At the r2SCAN level, Zr3Ru4Ga (space group P4/mmm) shows an absorption of a small sphere in water (400 to 700 nm) of 8.8 μm²/μm³ and an absorption of a small sphere in water (700 to 1350 nm) of 4.3 μm²/μm³. At the r2SCAN level, Y2RhIr4B4 (space group Fmmm) shows an absorption of a small sphere in water (400 to 700 nm) of 15 μm²/μm³ and an absorption of a small sphere in water (700 to 1350 nm) of 4.2 μm²/μm³. At the r2SCAN level, Rh5Pt4Zn (space group Pmmm) shows an absorption of a small sphere in water (400 to 700 nm) of 9.2 μm²/μm³ and an absorption of a small sphere in water (700 to 1350 nm) of 1.7 μm²/μm³. According to r2SCAN, Sr₂Au₃InAl₄ (space group P-4m2) has an absorption of a small sphere in water (400 to 700 nm) of 22 μm²/μm³ and an absorption of a small sphere in water (700 to 1350 nm) of 6.0 μm²/μm³. At the r2SCAN level, V₅CrRu₂ (space group I4/mmm) shows an absorption of a small sphere in water (400 to 700 nm) of 7.5 μm²/μm³ and an absorption of a small sphere in water (700 to 1350 nm) of 3.2 μm²/μm³. At the r2SCAN level, Ta₆CN₂ (space group P-31m) shows an absorption of a small sphere in water (400 to 700 nm) of 11 μm²/μm³ and an absorption of a small sphere in water (700 to 1350 nm) of 4.4 μm²/μm³. At the r2SCAN level, Ta₃Al₂ (space group P4₁32) shows an absorption of a small sphere in water (400 to 700 nm) of 11 μm²/μm³ and an absorption of a small sphere in water (700 to 1350 nm) of 3.6 μm²/μm³. According to r²SCAN+rVV10, SrAt₃ (space group P2₁/m) has an absorption of a small sphere in water (400 to 700 nm) of 26 μm²/μm³ and an absorption of a small sphere in water (700 to 1350 nm) of 0.83 μm²/μm³. According to r2SCAN, Mg2Cu (space group I4/mcm) has an absorption of a small sphere in water (400 to 700 nm) of 12 μm²/μm³ and an absorption of a small sphere in water (700 to 1350 nm) of 1.5 μm²/μm³. According to r2SCAN, ScPd7 (space group Fm-3m) has an absorption of a small sphere in water (400 to 700 nm) of 19 μm²/μm³ and an absorption of a small sphere in water (700 to 1350 nm) of 4.2 μm²/μm³. According to r2SCAN, GdCo₂Si₂ (space group I4/mmm) has an absorption of a small sphere in water (400 to 700 nm) of 17 μm²/μm³ and an absorption of a small sphere in water (700 to 1350 nm) of 6.9 μm²/μm³. According to r2SCAN, Y₃Au₅ (space group P-62m) has an absorption of a small sphere in water (400 to 700 nm) of 24 μm²/μm³ and an absorption of a small sphere in water (700 to 1350 nm) of 5.7 μm²/μm³. According to r2SCAN, Ca3Ni2Cu2As4 (space group P-3m1) has an absorption of a small sphere in water (400 to 700 nm) of 16 μm²/μm³ and an absorption of a small sphere in water (700 to 1350 nm) of 9.3 μm²/μm³. At the r²SCAN+rVV10 level, MgSb₃ (space group Cmcm) shows an absorption of a small sphere in water (400 to 700 nm) of 15 μm²/μm³ and an absorption of a small sphere in water (700 to 1350 nm) of 3.0 μm²/μm³. At the r2SCAN level, Zr₃Rh₂IrZn₃ (space group P-62m) shows an absorption of a small sphere in water (400 to 700 nm) of 13 μm²/μm³ and an absorption of a small sphere in water (700 to 1350 nm) of 5.6 μm²/μm³. According to r2SCAN, ScMgIr (space group P-62m) has an absorption of a small sphere in water (400 to 700 nm) of 14 μm²/μm³ and an absorption of a small sphere in water (700 to 1350 nm) of 4.1 μm²/μm³. According to r2SCAN, ZrTi₂Ni₉ (space group R3m) has an absorption of a small sphere in water (400 to 700 nm) of 8.4 μm²/μm³ and an absorption of a small sphere in water (700 to 1350 nm) of 2.3 μm²/μm³. According to r2SCAN, Ba₄PtZn₃ (space group Pmm2) has an absorption of a small sphere in water (400 to 700 nm) of 32 μm²/μm³ and an absorption of a small sphere in water (700 to 1350 nm) of 7.4 μm²/μm³. At the r2SCAN level, Ag3Bi (space group P63/mmc) shows an absorption of a small sphere in water (400 to 700 nm) of 19 μm²/μm³ and an absorption of a small sphere in water (700 to 1350 nm) of 3.6 μm²/μm³. At the r2SCAN level, CaNi₄Ga₄ (space group P4₂/nmc) shows an absorption of a small sphere in water (400 to 700 nm) of 20 μm²/μm³ and an absorption of a small sphere in water (700 to 1350 nm) of 6.0 μm²/μm³. According to r2SCAN, Cu₁₅Ga (space group P4/mmm) has an absorption of a small sphere in water (400 to 700 nm) of 27 μm²/μm³ and an absorption of a small sphere in water (700 to 1350 nm) of 1.1 μm²/μm³. At the r²SCAN+rVV10 level, RbHgTe (space group Imm2) shows an absorption of a small sphere in water (400 to 700 nm) of 13 μm²/μm³ and an absorption of a small sphere in water (700 to 1350 nm) of 4.9 μm²/μm³. At the r2SCAN level, NiAuS₂ (space group P6₃/mmc) shows an absorption of a small sphere in water (400 to 700 nm) of 15 μm²/μm³ and an absorption of a small sphere in water (700 to 1350 nm) of 6.9 μm²/μm³. According to r2SCAN, Ba₂Pt₆InGe (space group C2/m) has an absorption of a small sphere in water (400 to 700 nm) of 16 μm²/μm³ and an absorption of a small sphere in water (700 to 1350 nm) of 5.9 μm²/μm³.